First-principles data

Calculations on Bi-site Sc in paraguanajuatite (bismuth selenide) (chemical potentials referenced to the elemental phases) with r²SCAN+rVV10 with HSE06 band edges (remark: not checked against measurements) yield a formation energy for EF in the middle of the band gap of -3.61 eV and a thermodynamically stable charge state at EF = E_VBM + Eg/2 of 0.00 e.
With rev-vdW-DF2 with HSE06 band edges, we obtain for a Cr interstitial in ordered ZnSe0.25S0.75 in P-43m (atomically ordered alloy, each species in equilibrium with its pure elemental phase) (remark: a lower state may be missing; not checked against measurements) a formation energy for EF in the middle of the band gap of 2.41 eV and a thermodynamically stable charge state at EF = E_VBM + Eg/2 of 1 e.
Calculations on Gd on In's site in InAlP2 in P-4m2 (with the pure elements as reservoirs) with HSE06 (remark: the guest's 4f shell is frozen; not checked against measurements) yield a formation energy for EF in the middle of the band gap of -1.03 eV, a thermodynamically stable charge state at EF = E_VBM + Eg/2 of 0.00 e and a formation energy at the VBM for charge state 0 of -1.03 eV.
With rev-vdW-DF2 with HSE06 band edges, we obtain for Al-site Ta in ordered In0.25Al0.75P in P-43m (atomically ordered alloy, each species in equilibrium with its pure elemental phase) (remark: not checked against measurements) a formation energy for EF in the middle of the band gap of 2.58 eV and a thermodynamically stable charge state at EF = E_VBM + Eg/2 of 1 e.
Calculations on a K interstitial in ordered Mg0.25Zn0.75Se in P-43m (atomically ordered alloy, each species in equilibrium with its pure elemental phase) with r²SCAN with HSE06 band edges (remark: a lower state may be missing; not checked against measurements) yield a formation energy for EF in the middle of the band gap of 0.96 eV and a thermodynamically stable charge state at EF = E_VBM + Eg/2 of 1 e.
Calculations on Zn-site Ru in ordered Mg0.125Zn0.875Se in F-43m (chemically ordered alloy, 4b position with a first shell of 4 Se at a mean radius of 2.47 Å, each μ fixed at its elemental-phase value) with rev-vdW-DF2 with HSE06 band edges (remark: not checked against measurements) yield a formation energy for EF in the middle of the band gap of 3.58 eV and a thermodynamically stable charge state at EF = E_VBM + Eg/2 of 1 e.
Calculations on interstitial Au in rock-salt PbSe in Fm-3m (with the pure elements as reservoirs) with HSE06 (remark: a lower state may be missing; not checked against measurements) yield a formation energy for EF in the middle of the band gap of 1.32 eV, a thermodynamically stable charge state at EF = E_VBM + Eg/2 of 1 e and a formation energy at the VBM for charge state +1 of 0.96 eV.
With rev-vdW-DF2 with HSE06 band edges, we obtain for As-site Re in monoclinic arsenic triselenide in P2_1/c (4e site, 3 × Se at avg. 2.43 Å, all Δμ = 0 vs. the pure elements) (remark: a lower state may be missing; not checked against measurements) a formation energy for EF in the middle of the band gap of 2.09 eV and a thermodynamically stable charge state at EF = E_VBM + Eg/2 of 0.00 e.
With r²SCAN with HSE06 band edges, we obtain for B-site Cd in zinc-blende boron phosphide in F-43m (chemical potentials referenced to the elemental phases) (remark: not converged with the cell's size; not checked against measurements) a formation energy for EF in the middle of the band gap of 5.50 eV and a thermodynamically stable charge state at EF = E_VBM + Eg/2 of -1 e.
Calculations on S-site C in ordered GeSe0.25S0.75 in P-1 (chemically ordered alloy, 2i position bonded to 3 germanium atoms at 2.43 Å on average, referenced to the pure elemental phases) with r²SCAN+rVV10 with HSE06 band edges (remark: not checked against measurements) yield a formation energy for EF in the middle of the band gap of 3.24 eV and a thermodynamically stable charge state at EF = E_VBM + Eg/2 of -2 e.
Calculations on As on Al's site in GaAl3P4 in P-43m (an ordered alloy, with the pure elements as reservoirs) with r²SCAN with HSE06 band edges (remark: not checked against measurements) yield a formation energy for EF in the middle of the band gap of 3.00 eV and a thermodynamically stable charge state at EF = E_VBM + Eg/2 of 1 e.
Calculations on Al-site Gd in YAG garnet (Wyckoff 16a site with 6 O neighbours, mean distance 1.92 Å, chemical potentials set to the elemental phases) with r²SCAN with HSE06 band edges (remark: the guest's 4f shell is frozen; not checked against measurements) yield a formation energy for EF in the middle of the band gap of 0.61 eV and a thermodynamically stable charge state at EF = E_VBM + Eg/2 of 0.00 e.